rVV10 run on monoclinic Ge2STe3 (Cm), +1.6% biaxial strain parallel to (001), zero out-of-plane strain (remark: doubtful: a control may not isolate what it is meant to, or may not be quite as described) finished: density of states within about 0.2 eV of the Fermi level = 0.389 states/eV per atom, energy relative to the unstrained cell = 2.735 meV/atom, mean in-plane stress, positive in tension = 0.816 GPa